Formula & Space group & Case & Method & Remark & Calculated maximum bandgap in the neighbourhood of the Fermi energy [eV] \\
\hline
SO3 & P21/c & Fe substituting for S, 1 in 8 & HSE06 hybrid DFT & doubtful & 2.961 \\